| formula | symmetry | system | functional | result |
|---|---|---|---|---|
| tetragonal IrRbCsCl4Br2 | I-4m2, #119 | +3.6% biaxial (001) strain at constant perpendicular cell length | PBEsol | spin polarization near the Fermi level -70.66 %; largest single-site spin moment (m_max) 0.535 μ_B; elastic strain energy 6.234 meV atom⁻¹; mean in-plane stress σ∥ (positive = tensile) 0.835 GPa |
| trigonal MoCs2F6 | P-3m1, #164 | - | vdW-DF2 | largest single-site spin moment (m_max) 1.643 μ_B |